Computed values

formula	symmetry	case	method	remark	result	experiment
SrClBr	R-3m	+0.5% biaxial strain in the (11-20) plane	DFT (LDA)	-	strain energy per atom 0.178 meV per atom; mean in-plane stress σ_∥ (positive = tensile) 0.254 GPa	-
HgGa4P4Te	R3m	under biaxial strain of -3.6% in the (0001) plane	PET-OMat-S (machine-learned potential)	-	strain energy per atom 24.94 meV per atom; mean in-plane stress σ_∥ (positive = tensile) -4.997 GPa	-
HgPbZn3S3Te2	Cm	-	hybrid DFT (HSE06)	without LO-TO splitting	highest optical phonon frequency at Γ 314 cm^-1	-
YScCTe	P-6m2	using the YScCSe cell parameters	hybrid DFT (HSE06)	-	density of states N(E) averaged over approximately E_F ± 0.2 eV 0.098 states/eV per atom	-
W2AlGaS8	Cm	-	vdW-DF3-opt2	-	calculated band-gap energy 0.0 eV	-
zinc tin antimonide (Zn4SnSb)	P4/mmm	-	DFT (PBEsol)	-	K_0 59 GPa	-
LiHfNO	Pmmn	-	SevenNet-l3i5+D3(BJ) (machine-learned potential)	-	ΔE_f -2.3 eV per atom	-
In2GaAl2P5	I-4m2	-	DFT (r2SCAN)	doubtful	conduction-band effective mass 0.33 mₑ	-
ScPtGa intermetallic	P-6m2	-	DFT (PBEsol)	-	room-temperature resistivity 46 μΩ cm	-
titanium hafnium nitride (Ti2HfN3)	Immm	-	rev-vdW-DF2	-	density of states N(E) averaged over approximately E_F ± 0.2 eV 0.418 states/eV per atom	-
Ag4Cd	Immm	-	DFT (r2SCAN)	-	mass per unit volume 10.13 g/cm³; mean nearest-neighbor separation 2.897 Å; lattice parameter along the a axis 2.922 Å; lattice constant b 4.146 Å; cell parameter along the c axis 14.71 Å; average distance from the Cd site to its 12 nearest neighbors 2.946 Å	-
Cu2Al7 intermetallic	P-31m	-	DFT (PBEsol)	doubtful	phonon contribution to the basal-plane electrical resistivity at room temperature 5.682 μΩ cm; e-ph coupling constant 0.422	-
Ga3N2As	P3m1	+2% biaxial strain in the (10-10) plane	DFT (r2SCAN)	-	lowest zone-center optical phonon frequency (negative if imaginary) 48.03 cm^-1	-
TiVCr4 intermetallic	F-43m	-	DFT (PBEsol)	-	polycrystalline Poisson's ratio ν (Hill average) 0.337; v_L (polycrystal) 7.113 km s⁻¹; polycrystalline transverse sound velocity 3.527 km s⁻¹; Debye temperature derived from elastic moduli 507.2 K	-
Cd2Fe3Si	R-3m	-	rSCAN	doubtful: it includes the strain energy of another functional's geometry	ΔE_f 0.1 eV per atom	-
ordered CsNa0.5Li0.5Te0.25Se0.75	Fmm2	P = 3 GPa	DFT (PBEsol)	without LO-TO splitting	highest optical phonon frequency at Γ 324 cm^-1	-
VWAl intermetallic	I4mm	-	PBEsol+DMFT	-	maximum long-time d-shell magnetic moment in the paramagnetic phase 0.172 Bohr magnetons; largest instantaneous d-shell magnetic moment 1.801 Bohr magnetons; quasiparticle mass enhancement factor m*/m_b 1.161	-
AgAlC4P2N2	Cmm2	-	AM05	-	direction-averaged hole mass m_h (harmonic mean) 2.125 mₑ	-
BaZn5 intermetallic	P6/mmm	-	DFT (r2SCAN)	-	phonon contribution to the basal-plane electrical resistivity at room temperature 17.72 μΩ cm; ρ_ph(300 K) along c 232.8 μΩ cm; e-ph coupling constant 0.883; electronic mean free path at room temperature 5.896 nm	-
Hf4ZnGaC2	P-6m2	-	SevenNet-0 (machine-learned potential)	-	ΔE_f -0.7 eV per atom	-
Na3MoO3F3	R3	-	AFQMC	-	cohesive energy of the solid 4.627 eV per atom	-
Sc4GaB3O12	P-1	-	DD-RSH-CAM	-	calculated minimum direct band gap 6.744 eV	-
cadmium arsenide (CdAs2)	I4122	-	PBEsol+D3	-	ΔE_f 0.0 eV per atom	formation enthalpy -18 kJ/mol
antifluorite Li2Te	-	(001) biaxial strain, ε_∥ = -1.5%, ε_⊥ = 0	PBEsol+D3(BJ)	-	lowest zone-center optical phonon frequency (negative if imaginary) 306.7 cm^-1	-